Within r²SCAN ΔSCF on r²SCAN+rVV10 geometries, a surface Ga atom (bonded to 3 O, and to O of the adsorbate; 1.1 Å below the adsorbate-free surface's top heavy atom) beside the adsorbed product of the step O-GaEt2* + H2O → O-GaEt(OH)* + C2H6 (earlier: GaEt3 binds at O-H and loses Et as C2H6) on a-InGaZnO4 with OH coverage of 6.9 nm⁻² (adsorbate coverage of 0.86 per nm²) (remark: its lab check passed, but had no case like this; one small patch, and a learned potential made the glass; the surface is metastable, as it has a lower form; its calibration, in a metal, may not carry over; the product may have lower forms) is found to have an E_B(Ga 2p3/2) (adsorbate-free surface E_vac = 0, calibrated to one experimental line) of 1122.54 eV.